Ti4Ni [I4/m] was studied in SevenNet-0 (machine-learned potential), where its lowest optical phonon at the zone centre (negative if imaginary) equals 92.60 cm⁻¹.